Task: estimate the GGA-PBE result for CoCu2Al (P2/m).
Answer: formation energy per atom -0.14 eV/atom

Q: What does GGA-PBEsol give for RuPtGa2 (P4/mmm) (remark: doubtful: it includes the strain energy of another functional's geometry)?
A: The formation energy per atom is -0.47 eV/atom.

Task: estimate the r²SCAN result for Al2Ta3C5 (C2/m).
Answer: formation energy per atom -0.37 eV/atom

Task: estimate the SevenNet-0+D3(BJ) (machine-learned potential) result for cubic perovskite YAlO3 (Pm-3m).
Answer: formation energy per atom -3.35 eV/atom
Measurements on YAlO3 (perovskite, Pnma) find a formation enthalpy of -1813.4 kJ/mol (298 K).

Task: estimate the PBE+U result for Li3Cr2MnO6 (P-1).
Answer: formation energy per atom -2.33 eV/atom

Q: What does GGA-PBEsol give for Cs2AuBiI6 (P4/mmm)?
A: The formation energy per atom is -0.93 eV/atom.

Q: What does GGA-PBEsol give for SrFeCO2 (P4/mmm)?
A: The formation energy per atom is -0.82 eV/atom.

Task: estimate the LDA result for Ag3Au3Sn2 (Pm).
Answer: formation energy per atom -0.08 eV/atom

Q: What does LDA give for InNa3Se2 (Pmmm)?
A: The formation energy per atom is -0.59 eV/atom.

Task: estimate the WC result for Pb2CGe (R3m).
Answer: formation energy per atom 1.03 eV/atom

Task: estimate the PET-OMat-S (machine-learned potential) result for Pt4S3Se5 (P3m1) (P3m1 ordering, 38% unlike pairs) (remark: doubtful: it includes the strain energy of another functional's geometry).
Answer: formation energy per atom -0.37 eV/atom

Task: estimate the MACE-MPA-0 (machine-learned potential) result for HfTaSi2 (P4/mmm).
Answer: formation energy per atom -0.34 eV/atom

Task: estimate the LAK result for PbHfO2S (P4/mmm).
Answer: formation energy per atom -2.33 eV/atom

Q: What does RPBE give for HfSeTe (P-3m1) (remark: doubtful: it includes the strain energy of another functional's geometry)?
A: The formation energy per atom is -0.87 eV/atom.

Q: What does GGA-PBEsol give for NbMoO4 (Pmn21)?
A: The formation energy per atom is -2.29 eV/atom.

Q: What does PBE+U give for Ba4Ni6MoO16 (Fmm2)?
A: The formation energy per atom is -1.78 eV/atom.